Computed values

Crystal & Space group & Theory & Atomic volume [Å3/atom] \\
\hline
monoclinic Li$_3$Fe$_3$SbO$_8$ & C2/m & r2SCAN+U & 10.4 \\
Cs2BrCl & R-3m & DFT-r2SCAN & 45.9 \\